r2SCAN gives hexagonal Nb2Co3Ir3 (space group P-6m2, #187) a ρλ along the worst axis of 20.2 ×10⁻¹⁶ Ω m².
r2SCAN+U+rVV10 gives TlAg2CrCl8 (space group P2/m) a mean Bader basin volume V_Bader of Tl of 18.8 Å³, a mean Bader basin volume V_Bader of Ag of 18.6 Å³, a mean Bader basin volume V_Bader of Cr of 9.3 Å³ and a mean Bader basin volume V_Bader of Cl of 27.1 Å³.
r2SCAN+rVV10 predicts that CsZnNpS3 (space group Cmcm) has an effective mass of holes in the a direction of 0.34 mₑ.
r2SCAN predicts that Yb3Pd2Ga9 (space group Immm) has a bulk modulus B0 of 88 GPa.